First-principles data

Calculations on the point defect Va_C× in MoTaCN in P-6m2 (32 atoms per supercell) with DFT (r2SCAN) yield an average outward breathing displacement of the defect's nearest neighbours of 0.076 Å and a maximum host-atom displacement Δr_max of 0.143 Å.
With DFT (PBEsol), we obtain for the point defect Si_Ge× in Si3GeSn2 in P3m1 (pure-element reservoirs, 24-atom supercell) (remark: doubtful: it includes the strain energy of another functional's geometry) a defect formation enthalpy ΔHf of 0.1 eV.
Calculations on the point defect Va_Si× in tetragonal silicon(IV) sulfide in I-42d (30 atoms per supercell) with HSE06@PBE yield a computed largest energy gap near the Fermi level of 3.358 eV and a computed HOMO-LUMO energy gap ΔEHL of 3.358 eV.
Calculations on the (010) surface of InGaN2 in Cm (6.7 Å film) with RPBE (remark: doubtful: it includes the strain energy of another functional's geometry) yield a specific surface energy of 1.4 J/m^2.
Calculations on the point defect S_W× in TaWS2Se2 in P-6m2 (24 atoms per supercell) with PBE+D3(BJ) yield a density of states within about 0.4 eV of the Fermi energy of 0.472 states/eV per atom.
Calculations on beta-trisilicon tetranitride (0001) in P6_3/m (thickness t = 7.3 Å) with HSE06@PBE yield a computed E_gap of 3.3 eV. Experimentally, bulk Si3N4 (amorphous) has a band gap of 5.0 eV (stoichiometric).
With HSE06@PBE, we obtain for a (11-20)-oriented surface of ZnSiN2 (zinc silicon nitride) in P3m1 (thickness t = 4.6 Å) a computed Eg (direct) of 2.460 eV.
Calculations on rock-salt lead monotelluride (0 0 1) (thickness t = 13.1 Å) with hybrid DFT (HSE06) yield a valence band maximum below the vacuum level of 5.0 eV. Measurements on PbTe (Fm-3m) find an ionisation energy of 5 eV (photoemission threshold).